ScSbTe3 (Cmc2_1, No. 36) by r²SCANh => calculated smallest direct gap 1.538 eV
CoCu intermetallic (Pm-3m, No. 221) by GGA-PBEsol => net moment 0.72 μB per atom
TaAl8 intermetallic (I4/mmm, No. 139) by HSE06 hybrid DFT => energy of formation -0.05 eV per atom
Ba2LaIrO6 (C2/m) by GGA-PBEsol => density of states within about 0.2 eV of the Fermi level 0.380 states/eV per atom, spin polarisation near the Fermi level -80.21 %, largest spin moment on one atom 1.125 μB
potassium lithium titanium selenide (K2Li2TiSe4) (C222, No. 21) by r2SCAN meta-GGA => onset of strong absorption (10 per μm) 2.748 eV, reflectance at 589 nm 18.31 %, refractive index at 589 nm 2.496, extinction coefficient at 589 nm 0.013, refractive index at 193 nm 2.121, extinction coefficient at 193 nm 0.843
barium manganese sulfide (Ba2MnS3) (Pnma, No. 62), in the Ba2ZnS3 lattice by GW (G0W0 from r²SCAN) => calculated band gap 2.28 eV
Ga5Al3TeSe7 (P3m1, No. 156), -1.5% equibiaxial strain in (0001) by r²SCAN+D3(BJ) => hole mass (harmonic mean over directions) 0.271 m_e, energy relative to the unstrained cell 4.674 meV/atom, mean in-plane stress, positive in tension -1.937 GPa
dipotassium pentaselenide (C2/m, No. 12), at a pressure of 2 GPa by r2SCAN meta-GGA => mean electron mass 0.34 electron masses
cesium platinum oxide (Cs4PtO4) (C2/m, No. 12), +3% equibiaxial strain in (001) by r2SCAN meta-GGA => volume 25.4 Å³ per atom
B2 TiIr, at a pressure of 4 GPa by GGA-PBEsol (remark: doubtful) => mean Fermi velocity 2.993 10⁵ m/s
TiFe2In intermetallic (P4/mmm, No. 123), FM configuration by WC => density of states within about 0.4 eV of the Fermi level 1.071 states/eV per atom, spin polarisation near the Fermi level -43.07 %, largest spin moment on one atom 0.498 μB
Mn5In2Al intermetallic (I4/mmm, No. 139) by HSE06 hybrid DFT => density of states within about 0.2 eV of the Fermi level 0.416 states/eV per atom, spin polarisation near the Fermi level -37.24 %, largest spin moment on one atom 3.709 μB
Y2Mo2O7 (Fd-3m) by TM => density of states within about 0.4 eV of the Fermi level 0.251 states/eV per atom, spin polarisation near the Fermi level 97.51 %, largest spin moment on one atom 1.710 μB
TaWAl10 intermetallic (P312, No. 149) by r2SCAN meta-GGA => energy of formation -0.19 eV per atom
barium scandium tin fluoride (BaScSnF) (P4/nmm, No. 129) by GGA-PBEsol (remark: doubtful: two programs disagree under PBEsol) => mean electron mass 2.43 electron masses
C4H6O2Te2 (P-1, No. 2) by r²SCAN+D4 => volume 13.3 Å³ per atom
ZnAlNSe (R3m, No. 160) by MACE-MPA-0 (machine-learned potential) => elastic constant C44 34.94 GPa, Poisson's ratio (Hill average) 0.329, longitudinal speed of sound in a polycrystal 5.601 km/s, transverse speed of sound in a polycrystal 2.829 km/s, elastic Debye temperature 377.1 K
RhIn intermetallic (C2/m, No. 12) by GGA-PBEsol => density of states within about 0.2 eV of the Fermi level 0.568 states/eV per atom, mean Fermi velocity 4.798 10⁵ m/s
In3Y4BN8 (P3m1), at 5 GPa by LAK => calculated smallest direct gap 0.799 eV
HfZrTaNbSn2 (Aem2, No. 39) by r²SCAN+SOC => volume 21.0 Å³ per atom
ZnGeH6 (R-3, No. 148) by SevenNet-l3i5 (machine-learned potential) => energy of formation 0.25 eV per atom
Cd7S5SeTe (R3m, No. 160), at a pressure of 3 GPa by r2SCAN meta-GGA => change in volume -3.611 %
lead hafnium oxide (Pb2Hf7O16) (R-3, No. 148), [1-100], [0001] shear strain component = +1.8% by GGA-PBEsol => energy relative to the unstrained cell 1.203 meV/atom, shear stress 1.710 GPa
Rb2Na2Cu2SbP (Pm, No. 6) by B1WC => calculated smallest direct gap 1.508 eV, median energy of the optical transitions 3.938 eV